First-principles data

HSE06 predicts that a defect pair of substitutional carbon on the aluminum site and an oxygen self-interstitial in sapphire (Al2O3) (charge 0, spin 1/2, about C1 symmetry, nucleus: Al with 6 O at 1.81 to 2.08 Å, 1.88 Å from the atom with the most spin) (remark: this charge is never the stable one) has a ²⁷Al quadrupolar coupling constant of -6.31 MHz, a quadrupole asymmetry parameter of 0.67, a spin density integrated over the atom's Voronoi cell of -0.004 electrons, a Ns↑ − Ns↓ in the atom's PAW sphere of -0.002 electrons and a PAW-sphere p spin population of the atom of -0.003 electrons.